Computed values

* tetragonal BaNbNO$_2$ (P4mm): MACE-MPA-0 (machine-learned potential) average volume per atom 14.9 Å³ per atom
* rhombohedral Sc$_6$GaN$_7$ (R$\bar{3}$): PBEsol orientationally averaged effective hole mass (harmonic average) 0.388 m_e, polycrystalline shear modulus in the Voigt-Reuss-Hill approximation 146.8 GPa, Hill-averaged Young's modulus 357.8 GPa, stiffness matrix element C11 418.1 GPa, stiffness matrix element C12 114.8 GPa
* tetragonal CdPb$_4$Te$_5$ (I4/mmm): rMS-RPBEl (remark: doubtful: the gap is so narrow that the bands may be inverted) orientationally averaged effective hole mass (harmonic average) 0.152 m_e
* hexagonal ScCu$_2$Sn$_3$ (P6/mmm), on the lattice of ScCu2Al3: MS-B86bl electronic density of states near the Fermi level (within about 0.2 eV) 0.430 states/eV per atom
* hexagonal YAu$_4$Sn (P6/mmm): PBEsol average volume per atom 20.1 Å³ per atom
* orthorhombic SrAgPO$_4$ (Cmcm): r2SCAN+D4 effective mass of electrons 0.43 m_e
* Hg3MoN4 (Pmn21): r2SCAN average volume per atom 15.9 Å³ per atom
* hexagonal BaAuCu (P$\bar{6}$m2): LDA ΔE$_f$ -0.38 eV atom⁻¹
* Cs3RbAuBr3 (Amm2): BEEF-vdW average volume per atom 50.9 Å³ per atom
* orthorhombic SrNiAuZn$_2$ (Cmcm): r2SCAN minimum optical phonon frequency ω$_{min}$ at the Γ point (imaginary modes negative) 51.44 cm-1
* rhombohedral CdIn$_2$SiO$_6$ (R3): MACE-MPA-0 (machine-learned potential) polycrystalline shear modulus in the Voigt-Reuss-Hill approximation 60.92 GPa, Hill-averaged Young's modulus 161.1 GPa, stiffness matrix element C11 279.3 GPa, stiffness matrix element C12 142.6 GPa, stiffness matrix element C13 83.24 GPa, stiffness matrix element C33 214.3 GPa
* α-titanium: PBEsol product of resistivity and electron mean free path along the c direction 9.872 10⁻¹⁶ Ω m²
* monoclinic Ti$_2$TaMoNb$_2$C$_6$ (C2), -1.5% biaxial strain in the (001) plane, other dimensions held: PBEsol (remark: without LO-TO splitting) ω$_{max}$(Γ) 740 cm-1
* tetragonal HfNbMo$_2$ (P4/mmm): OFR2 calculated E$_g$ 0.00 eV
* tetragonal NbAuAl (I4mm): LDA ΔE$_f$ -0.34 eV atom⁻¹
* tetragonal Mg$_3$RhCu$_2$ (P4/mmm): optPBE-vdW ΔE$_f$ -0.28 eV atom⁻¹
* triclinic RbCdIrI$_3$BrCl$_2$ (P1): PBEsol static ε$_r$ 6.9
* monoclinic B$_2$Al$_2$NP$_3$ (C2): PBEsol minimum optical phonon frequency ω$_{min}$ at the Γ point (imaginary modes negative) 196.0 cm-1
* rhombohedral PtSe (R3m): HSE06 ΔE$_f$ -0.22 eV atom⁻¹
* tetragonal LaYO$_2$Te (I4mm): SCAN+rVV10 effective mass of electrons 7.54 m_e
* hexagonal LaHf$_3$ (P$\bar{6}$m2): HSEsol calculated E$_g$ 0.00 eV
* rhombohedral GdYIr$_3$Ga (R3m), at 12 GPa: r2SCAN electronic density of states near the Fermi level (within about 0.2 eV) 0.492 states/eV per atom, spin polarization P close to the Fermi level 2.27 %, largest local spin magnetic moment μ$_{spin}$ 7.093 μB
* trigonal AlSnTe$_3$ (P$\bar{3}$1m), -2% biaxial strain in the (0001) plane: r2SCAN+rVV10 (remark: without LO-TO splitting) ω$_{max}$(Γ) 293 cm-1
* ZrTe (P-6m2), +1.5% uniaxial strain along [11-20]: HSE06 electronic density of states near the Fermi level (within about 0.2 eV) 0.098 states/eV per atom, strain energy per atom 1.626 meV/atom, uniaxial stress (tension positive) 1.457 GPa